Simulation summary

Within ωB97M-V//ωB97X-D3(BJ), the TaHF$_2$ + F⁻ channel of DEA to gaseous TaHF$_3$ (remark: not checked against measurements; a ground state's spin is unsure) is found to have a thermodynamic threshold (T = 0 K) of 2.69 eV.

the formation of the ReH$_3$⁺/H⁻ ion pair in electron collisions with free ReH$_4$ molecules was studied in B2GP-PLYP-D3(BJ)//ωB97X-D3(BJ) (remark: not checked against measurements), where its thermodynamic threshold (T = 0 K) equals 9.93 eV.

Be-doped rock-salt MgO (1 Be replacing Mg in 16 formula units) ((111) film clamped to the lattice of VN, space group Cm, pseudocubic axes a ≤ b ≤ c) was studied in r²SCAN+rVV10 (remark: this method missed its lab check; r2SCAN+rVV10 missed a lab check of how strain shifts anatase's soft mode), where its polar soft-mode frequency ω$_{SM}$ along a equals 427 1/cm, its ω$_{soft}$ (E ∥ b) equals 427 1/cm, its soft-mode frequency along the c axis equals 387 1/cm, its fraction of the a-axis ionic permittivity due to the soft mode equals 0.17, its Δε$_{soft}$/ε$_{ion}$ along b equals 0.17 and its soft-mode fraction of the ionic dielectric constant along c equals 0.14.

Within r2SCAN meta-GGA, the hop of a host Ti atom into an adjacent Ti vacancy in orthorhombic Al$_2$Ti (#65) (2.99 Å jump with fractional vector 0.5, 0.19, 0, with the a axis shorter than b) (remark: not checked against measurements; not relaxed in its magnetic state) is found to have an activation barrier for the jump of 2.42 eV.